Crystal; Space group; System; Method; Remark; Result
Sc4InAl3N8; R3m; -; HSE; -; "computed largest gap near EF 1.405 eV; computed energy gap between occupied and unoccupied states 1.405 eV"
Hf2TiO6; P42/mnm; (001) surface, 4.7 Å film; GGA-PBEsol; -; surface energy per unit area 2.54 J/m2
Fe-Pt compound Fe2Pt3; Fdd2, orthorhombic; -; GGA-PBEsol; -; "N(E) within ~0.2 eV of EF 0.794 states/eV per atom; spin polarization near EF -54.88 %; highest spin magnetic moment among all atomic sites 3.019 μB"
Ca2SnSe4 (calcium tin selenide); Pbam, orthorhombic; (010) surface, 5.8 Å film; HSE; -; electron affinity (EA) 3.91 eV
Zr-V-Mo compound ZrV4Mo; F-43m, cubic; -; optB86b-vdW; -; N(E) within ~0.4 eV of EF 1.315 states/eV per atom
SrFeCoSi2 (strontium iron cobalt silicide); I-4m2, tetragonal; -; PET-OMat-S (machine-learned potential); -; formation energy per atom -0.46 eV per atom
Sr-Ag compound Sr2Ag; -; film with its surfaces parallel to the (101) planes, about 10 Å thick, with Ba for the outermost Sr; HSE; -; N(E) within ~0.2 eV of EF 0.812 states/eV per atom
K2SiF2Br2Cl2; Fmmm, orthorhombic; -; PET-MAD-S 1.6 (machine-learned potential); -; formation energy per atom -2.19 eV per atom
TaPtSe3Te; Cm, monoclinic; free-standing 2D crystal, 1 layer; rVV10; -; formation energy per atom -0.30 eV per atom
Zr2Ir3PtSi4 (zirconium iridium platinum silicide); P-4m2, tetragonal; neutral Zr antisite on the Ir site (4-fold site), 40-atom cell, from the pure elements; AM05; doubtful: it includes the strain energy of another functional's geometry; defect formation enthalpy ΔHf 1.22 eV
Sb7PS12; Pm; -; TM; doubtful: it includes the strain energy of another functional's geometry; formation energy per atom -0.32 eV per atom
Ag8Si3GeS12; P1, triclinic; -; SevenNet-l3i5 (machine-learned potential); -; V/N 22.4 Å^3/atom
Cr2GaC MAX phase; P63/mmc, hexagonal; -; PBEsol+DMFT; -; "maximum long-time d-shell magnetic moment in the paramagnetic phase 0.373 μB; largest instantaneous d-shell moment m_inst 1.951 μB"
CrGeO4; I41md; (110) surface, 4.4 Å film; BEEF-vdW; -; IP 6.89 eV
Mg-Rh-Ag compound Mg4Rh2Ag3; P-3m1, trigonal; (10-10) surface, 7.7 Å film; GGA-PBEsol; -; electron work function 3.97 eV
Ta2Nb3C2N3; P3m1, trigonal; C-site Se (next to 6 Ta), 1 in 8; r2SCAN+SOC; -; ΔE_sub 1.65 eV
(001) gamma-TaNO surface; -; 12.8 Å film; PBE0@PBE; -; electron affinity (EA) 3.54 eV
TaPt9Cu2; P4/mmm; neutral Ta-on-Cu antisite, 24-atom cell; SOGGA; -; N(E) within ~0.4 eV of EF 0.740 states/eV per atom
Sr-Pt-Ag-Ga compound SrPtAgGa2; P4/nmm, tetragonal; (100) surface, 8.8 Å film; PET-OMat-S (machine-learned potential); -; surface energy per unit area 0.72 J/m2
Sc3AgIn2; P-3m1; (10-10) surface, 8.5 Å film; GGA-PBEsol; -; electron work function 3.68 eV
(110) Ag2GeS2Se surface; Cmc21, orthorhombic; 18.0 Å film; r²SCAN; -; electron affinity (EA) 4.68 eV
(100) CuAsSe surface; Pnma, orthorhombic; 5.8 Å film; r2SCAN+SOC; -; electron affinity (EA) 4.48 eV
Mg2TeCl2; R-3m, rhombohedral; Te-site Sb, 14.3% Sb; HSE06+D3(BJ); -; "computed largest gap near EF 1.348 eV; computed energy gap between occupied and unoccupied states 0.000 eV"
(100) NaAg2AsO4 surface; I-42m, tetragonal; 12.3 Å film; r2SCAN+D3(BJ)-ATM; -; surface energy per unit area 0.84 J/m2
LiBaInCl6 (lithium barium indium chloride); P312, trigonal; -; HSE; -; "lattice parameter a 6.656 angstrom; unit-cell edge length c 6.651 angstrom"
Ca2NiN2 (calcium nickel nitride); I4/mmm, tetragonal; N-site O, 1 in 12; HSE; -; "lattice parameter a 3.552 angstrom; unit-cell edge length c 12.17 angstrom; average distance from the impurity site to its closest neighbour 1.866 angstrom; ΔV/V (per-atom volumes) -0.576 %"
1T-NbSe2; P-3m1, trigonal; Nb-site Sc, 11.1% Sc; HSEsol; -; N(E) within ~0.4 eV of EF 0.417 states/eV per atom
BaHAt; P4/nmm, tetragonal; -; r²SCAN; -; V/N 31.0 Å^3/atom
Ir-Rh compound IrRh3; -; film with its surfaces parallel to the (111) planes, about 11 Å thick, with Pt for the outermost Ir; GGA-PBEsol; -; N(E) within ~0.2 eV of EF 1.346 states/eV per atom
delta′-NbN; -; N-site As, 1 in 18; optB88-vdW; -; N(E) within ~0.4 eV of EF 0.247 states/eV per atom
VRuTe3 (vanadium ruthenium telluride); R-3, rhombohedral; -; HISS; doubtful: the cell and its end members may not have kept one structure; mixing energy relative to Ru2Te3 and V2Te3 in the R-3 structure 23.46 meV/atom
In3BiTe (indium bismuth telluride); P21/m, monoclinic; (010) surface, 9.4 Å film; GGA-PBEsol; -; surface energy per unit area 0.28 J/m2